DFT results

[PBE+D3] Au1 Sb1 Te2 in R3m, ε_biax = -4.5% in the (11-20) plane: density of states within about 0.2 eV of the Fermi level = 0.551 states/eV per atom
[PBEsol] Ge1 Ir3 Pd1 Si3 in Pm: density of states within about 0.2 eV of the Fermi level = 0.239 states/eV per atom